Computed values

Calculations on orthorhombic Cu₄AuPd₃ in Pmm2 with GGA-PBE (remark: doubtful: the k-mesh, or the interpolation on it, may be too coarse) yield a density of states within about 0.2 eV of the Fermi level of 0.400 states/eV per atom. With GGA-PBEsol, we obtain for rhombohedral PtRh in R3̄m (biaxial ε_∥ = -3%, (101̄0) plane) a density of states within about 0.2 eV of the Fermi level of 1.541 states/eV per atom, a mean Fermi velocity of 4.521 10⁵ m/s, an energy relative to the unstrained cell of 38.85 meV/atom and a mean in-plane stress, positive in tension of -15.11 GPa. Calculations on γ-TiCu in P4/nmm with r²SCAN yield a density of states within about 0.2 eV of the Fermi level of 0.559 states/eV per atom and a mean Fermi velocity of 3.933 10⁵ m/s. Calculations on δ′-NbN in P63/mmc with r2SCAN+rVV10 yield a density of states within about 0.2 eV of the Fermi level of 0.173 states/eV per atom and a mean Fermi velocity of 4.873 10⁵ m/s. Calculations on monoclinic Sn₄InPdAu₂ in P2/m with GGA-PBEsol yield a density of states within about 0.2 eV of the Fermi level of 0.419 states/eV per atom. With LDA, we obtain for CoPtO₂ delafossite (remark: doubtful) a density of states within about 0.2 eV of the Fermi level of 0.212 states/eV per atom. With GGA-PBEsol, we obtain for tetragonal Co₆WTa in P4/mmm (-1.2% axial strain in the [110] direction) a density of states within about 0.2 eV of the Fermi level of 0.970 states/eV per atom and a largest spin moment on one atom of 0.000 μB. With RPBE, we obtain for cubic IrSi in F4̄3m (at p = 12 GPa) a density of states within about 0.2 eV of the Fermi level of 0.357 states/eV per atom and a mean Fermi velocity of 8.711 10⁵ m/s. Calculations on cubic Al₂IrCo in Fm3̄m with GGA-PBE yield a density of states within about 0.2 eV of the Fermi level of 0.416 states/eV per atom, a mean Fermi velocity of 3.381 10⁵ m/s, a Drude plasma energy (mean over directions) of 4.250 eV and a resistivity times mean free path, ρλ (mean over directions) of 16.15 10⁻¹⁶ Ω m². With rev-vdW-DF2, we obtain for monoclinic Al₃InAs₄ in P2/m (at p = 2.5 GPa) a density of states within about 0.2 eV of the Fermi level of 0.297 states/eV per atom. Calculations on WRuN in P4/nmm (-1.2% uniaxial strain along [100]) with GGA-PBEsol yield a density of states within about 0.2 eV of the Fermi level of 0.690 states/eV per atom, an energy relative to the unstrained cell of 2.686 meV/atom and a uniaxial stress, positive in tension of -6.470 GPa. Calculations on a 2D form of TiZrHfSe₆ (biaxial in-plane strain ε = -2.4%) with vdW-DF-cx yield a density of states within about 0.2 eV of the Fermi level of 0.189 states/eV per atom. Calculations on rhombohedral MnW₃ in R3̄m with vdW-DF-C09 yield a density of states within about 0.2 eV of the Fermi level of 0.814 states/eV per atom, a mean Fermi velocity of 4.561 10⁵ m/s, a spin polarisation near the Fermi level of 37.14 % and a largest spin moment on one atom of 1.365 μB. With GGA-PBE, we obtain for hexagonal GaNi₂ in P6₃/mmc (remark: doubtful) a density of states within about 0.2 eV of the Fermi level of 0.509 states/eV per atom. Calculations on cubic InPd in Pm3̄m with GGA-PBEsol yield a density of states within about 0.2 eV of the Fermi level of 0.371 states/eV per atom and a mean Fermi velocity of 9.941 10⁵ m/s. With r2SCAN+D3(BJ), we obtain for cubic BiI in Fm3̄m a density of states within about 0.2 eV of the Fermi level of 0.809 states/eV per atom and a mean Fermi velocity of 11.09 10⁵ m/s. Calculations on a 2D form of CuO with LDA yield a density of states within about 0.2 eV of the Fermi level of 0.436 states/eV per atom. With GGA-PBE, we obtain for tetragonal In₄Au₃ in I4/mmm a density of states within about 0.2 eV of the Fermi level of 0.292 states/eV per atom. Calculations on CsCl-type RuTi (+3% axial strain in the [001] direction) with r²SCAN yield a density of states within about 0.2 eV of the Fermi level of 0.237 states/eV per atom, a mean Fermi velocity of 6.473 10⁵ m/s and a uniaxial stress, positive in tension of 10.55 GPa. With r²SCAN, we obtain for L12 Ni3Fe in Pm-3m a density of states within about 0.2 eV of the Fermi level of 0.573 states/eV per atom, a mean Fermi velocity of 3.993 10⁵ m/s, a spin polarisation near the Fermi level of -54.10 %, a shear modulus (Hill average) of 108.0 GPa, a Young's modulus (Hill average) of 277.0 GPa and an elastic constant C11 of 302.0 GPa. Experiment gives Ni3Fe (Pm-3m) a C11 of 246 GPa (298 K). With GGA-PBE, we obtain for MgCu2-type Al₂Er (remark: doubtful: the run may have ended in a false, metastable or unconverged electronic or spin state) a density of states within about 0.2 eV of the Fermi level of 5.182 states/eV per atom, a spin polarisation near the Fermi level of -90.17 % and a largest spin moment on one atom of 2.451 μB. As measured, it has an ordered moment of 8.8 μB (for Er, neutron diffraction). Calculations on NiB in Cmcm (+1.5% uniaxial strain along [001]) with LDA yield a density of states within about 0.2 eV of the Fermi level of 0.274 states/eV per atom, a mean Fermi velocity of 4.978 10⁵ m/s, an energy relative to the unstrained cell of 1.474 meV/atom and a uniaxial stress, positive in tension of 4.169 GPa. Calculations on FeCo in Pm-3m (on the lattice of TiCo) with GGA-PBE (remark: doubtful) yield a density of states within about 0.2 eV of the Fermi level of 0.617 states/eV per atom, a mean Fermi velocity of 3.745 10⁵ m/s and a spin polarisation near the Fermi level of -50.08 %. With vdW-DF-C09, we obtain for tetragonal Cd₂SSe in P4/mmm (remark: doubtful) a density of states within about 0.2 eV of the Fermi level of 0.106 states/eV per atom.